Simulation summary

We ran DFT (PBE) on Sn3Bi4GeO14 (space group No. 166) (remark: doubtful: the cell and its end members may not have kept one structure) and found that its energy relative to the composition-weighted average of Bi2Sn2O7 and Bi2Ge2O7 in their Fd-3m forms is -0.160 meV per atom.

We ran SevenNet-l3i5+D3(BJ) (machine-learned potential) on SnBi4Ge3O14 (space group No. 166) (remark: doubtful: the cell and its end members may not have kept one structure) and found that its energy relative to the composition-weighted average of Bi2Sn2O7 and Bi2Ge2O7 in their Fd-3m forms is 1.583 meV per atom.